Calculated properties

We ran PBEsol on ordered AuAlSe₁.₅S₀.₅ (P1, No. 1) and found that its electron effective mass is 0.26 m0.

When ordered Al₀.₂₅Ga₀.₇₅SeF (P3m1, No. 156) is calculated with PBEsol+D3, the electron effective mass is 0.22 m0.

We ran PBEsol on Sr₂HgF₆ (Immm, No. 71) and found that its electron effective mass is 0.69 m0.

We ran PBEsol+D4+SOC on Ca2SeF2 (I4/mmm) and found that its electron effective mass is 0.53 m0.